Compound	Symmetry	System	Method	Result	expt.
NiCo2VSi2 (010) surface	#11	thickness t = 5.3 Å	r²SCAN	work function Φ 4.87 eV	-
YInGa4Al2N8	Cm	-	PBEsol	average distance from In to its 4 nearest neighbors 2.138 Å; average distance from Y to its 4 nearest neighbors 2.178 Å	-
anti-CdI2-type Ag2F (10-10) surface	-	thickness t = 7.6 Å	PBE	density of electronic states g(E) within roughly 0.2 eV on either side of the Fermi level 0.134 states/eV per atom	-
AlScN2	#123	-	PBEsol	V/N 9.9 Å³ per atom	-
hexagonal TaSi2 (0001) surface	-	thickness t = 8.8 Å	PBE	density of electronic states g(E) within roughly 0.2 eV on either side of the Fermi level 0.762 states/eV per atom	-
B4 MgO (11-20) surface	-	thickness t = 9.9 Å	LDA	calculated E_gap 3.06 eV	bulk MgO (Fm-3m): band gap = 7.8 eV (direct)
LaB6 (111) surface	#221	thickness t = 11.9 Å	PBEsol	calculated E_gap 0.00 eV	-
Ag	-	film, in (0001) orientation,, roughly 7 Å in thickness, outermost Ag sites occupied by Au	r²SCAN+SOC	density of electronic states g(E) within roughly 0.2 eV on either side of the Fermi level 0.297 states/eV per atom	-
NbTaN	#157	-	PBEsol	V/N 13.1 Å³ per atom	-
GaIn2As3	#44	-	PBE	ΔH_f -0.27 eV/atom	-
TaSiC2	#156	neutral silicon-on-tantalum antisite (site 1 of 3), simulation box of 36 atoms	PBE	density of electronic states g(E) within roughly 0.4 eV on either side of the Fermi level 0.335 states/eV per atom	-
SnZnPd4Li2	#166	-	LDA	density of electronic states g(E) within roughly 0.4 eV on either side of the Fermi level 0.370 states/eV per atom	-
HfSeTe	#156	-	LDA	density of electronic states g(E) within roughly 0.2 eV on either side of the Fermi level 0.242 states/eV per atom; mean carrier speed at the Fermi energy 4.299 10⁵ m/s	-
CdI2-type NiTe2	-	neutral native nickel interstitial, 27-atom supercell, Ni-rich conditions	PET-OMat-S (machine-learned potential)	E_f -0.01 eV	-
wurtzite CdTe (11-20) surface	#186	thickness t = 4.6 Å	HSE06	ionisation energy 6.03 eV	CdTe (F-43m): ionisation energy = 5.9 eV (sum of gap and electron affinity)
rutile NiF2	#136	neutral native fluorine interstitial, simulation box of 24 atoms	PBEsol	maximum host-atom displacement 0.531 Å	-